DFT results

formula & symmetry & case & method & remark & result & experiment \\
\hline
InGaBP3 & P3m1 & - & PBE+D3 & doubtful: the gap is so narrow that the bands may be inverted & hole mass (harmonic mean over directions) 0.199 m_e & - \\
Bi2Te3 & R-3m & sheet, 2 layers & HSEsol & - & ionization energy 5.3 eV & Bi2Te3 (R-3m): ionisation energy = 5.3 eV (photoemission threshold) \\
gallium antimonide GaSb & - & (110) face, 8.6 Å thick & DFT (PBEsol) & - & ionization energy 4.5 eV & ionisation energy = 4.76 eV (single crystal, (110) face, photoelectric threshold) \\
NiB & Cmcm & (001) surface, 8.9 Å film & DFT-LDA & - & work function 5.5 eV & - \\
trigonal NiTeSe(11-20) & P3m1 & 9.3 Å thick & DFT (PBEsol) & - & surface energy 0.8 J/m2 & - \\
monoclinic Al3BP4 & Cm & point defect V(Al)^0 (site 2 of 3), 32-atom supercell & DFT (PBE) & doubtful: the cell, or its vacuum, may be too small for this result & mean outward shift of the defect site's first shell of neighbours 0.172 Å; largest shift of a host atom 0.749 Å & - \\
C15 ZrMo2 & - & point defect V(Mo)^0, supercell of 24 atoms, under molybdenum-rich conditions & DFT-LDA & doubtful: it includes the strain energy of another functional's geometry & defect formation energy 3.9 eV & - \\
GaAlInH9 & P3m1 & - & DFT (PBE) & - & density of states within about 0.4 eV of the Fermi level 0.085 states/eV per atom & - \\
rhombohedral magnesium zinc selenide MgZnSe2 & R3m & - & DFT (PBE) & - & lattice constant a 4.146 Å; lattice constant c 20.37 Å & - \\
trigonal iron vanadium nitride Fe2VN3 & P3m1 & - & DFT (PBE) & - & density of states within about 0.2 eV of the Fermi level 0.659 states/eV per atom; spin polarisation near the Fermi level 29.01 %; largest spin moment on one atom 0.608 μB & - \\
rhombohedral Nb2CAl & R-3m & point defect Ga(Al), 14.3% Ga-doped & DFT (PBE) & - & density of states within about 0.4 eV of the Fermi level 0.536 states/eV per atom & - \\
monoclinic Ni4GeSi3 & Pm & - & PET-OMat-S (machine-learned potential) & - & energy of formation -0.4 eV/atom & - \\